compound & symmetry & method & result \\
\hline
monoclinic Au8Sn3 & C2/m & DFT (r2SCAN) & Au–Au nearest-neighbor distance 2.77 Å; shortest Au–Sn distance 2.78 Å \\
tetragonal Ag2CdI4 & I-42m & r²SCAN+rVV10 & band-gap shift per unit pressure -63.6 meV/GPa; theoretical band gap volume deformation potential 1.15 eV; theoretical derivative of the smallest direct gap with respect to ln V 1.15 eV; modulus of hydrostatic compression 18.1 GPa \\
triclinic C10H7ClN4 & P-1 & r²SCAN+rVV10 & ΔHf 0.05 eV/atom \\
AgCu2PSe4 & I-42m & DFT (r2SCAN) & K/G 3.25; longitudinal speed of sound 4.04 km/s; shear wave velocity 1.89 km/s; average elastic wave velocity vm 2.12 km/s; ΘD 226 K; κ_min 0.56 W/(m K) \\